Computed values

[HSE06 on r²SCAN geometries] SnO₂:Hf (P42/mnm, 3.12% of Sn sites, [Hf] = 8.6×10²⁰ cm⁻³), periodic array of neutral dopants, at the undoped r2SCAN lattice, no spin-orbit coupling (remark: this method missed its lab check): calculated change in the band gap on doping (between the host-like band edges) = 0.115 eV
[HSE06] InGaZnO₄ (amorphous), O vacancy (charge +1; the missing O was bonded to 3 In; nearest metals In at 1.9 Å, In at 2.0 Å, In at 2.2 Å, Zn at 3.1 Å and In at 3.2 Å) (remark: not checked against measurements; a learned potential made the glass; it may ionize in a larger cell): energy relative to the mean of the two neighbouring charge states (positive if this form is never stable) = 0.45 eV
[ωB97M-V/SMD//B3LYP-D4] the aqueous cleavage of the Ge-O bond of Ge(OH)F2-OGe(OH)3 (a cluster model of GeO2) by OH⁻, 3 further explicit waters, etchant at 1 mol/L, associative path (remark: this method missed its lab check; in ωB97M-V/SMD it lies below a neighboring minimum, so is no barrier from that side): Gibbs energy of the first transition state relative to the separated reactants (Ge-O forms, 25 °C) = -27.7 kJ/mol, Gibbs energy of the second transition state relative to the separated reactants (H transfer, 25 °C) = -19.2 kJ/mol, Gibbs energy of the third transition state relative to the separated reactants (2 H transfers, 25 °C) = -33.8 kJ/mol
[TASK on r²SCAN geometries] InAs (space group F-43m), coherent twin boundary on (111), a rotation twin, under 3% tensile strain along the plane's normal, counting the work against that constant stress, repeated every 36 Å (remark: not checked against measurements): calculated band gap without the fault = 0.425 eV
[PBEsol on HSE06 geometries] diamond cubic Si (space group Fd-3m), interstitial Zr, charge +2, spin 1, about C3v symmetry, nucleus: Si with 4 Si at 2.35 to 2.36 Å, 5.97 Å from the atom with the most spin, mean of 3 alike (remark: the isotropic part lacks core polarization): isotropic ²⁹Si hyperfine coupling a = -6.90 MHz, axial ²⁹Si hyperfine coupling b (A∥ = a + 2b) = -0.36 MHz
[r²SCAN + Boltzmann transport with a constant mean free path] YIr2Si2 (space group P4/nmm), r2SCAN structure (remark: not checked against measurements): transverse orbital magnetoresistance Δρ/ρ (averaged over three axes, with field times mean free path at 100 T nm) = 1.5 %, transverse orbital magnetoresistance Δρ/ρ (averaged over three axes, with field times mean free path at 1000 T nm) = 47 %, longitudinal orbital magnetoresistance Δρ/ρ (averaged over three axes, with field times mean free path at 100 T nm) = 0.47 %, longitudinal orbital magnetoresistance Δρ/ρ (averaged over three axes, with field times mean free path at 1000 T nm) = 8.3 %
[optB88-vdW//rev-vdW-DF2] SiHCH3 adsorbed on Si-terminated TiSi(210) (axes b < c < a) (remark: the same calculation in rev-vdW-DF2 missed its lab check): formation energy (against CH4(g), SiH4(g) and H2(g)) = -0.37 eV
[harmonic transition-state theory on RPBE//rev-vdW-DF2] *CH₃CH(CH₃)NCHCHNH → *CH₃CH(CH₃)NCHCHN + *H on the Ni/Si-terminated NiSi(111) facet (remark: the surface itself rearranges): log10 of the forward rate constant in s⁻¹ (200 °C) = 4.0, log10 of the forward rate constant in s⁻¹ (300 °C) = 5.8, log10 of the forward rate constant in s⁻¹ (400 °C) = 7.1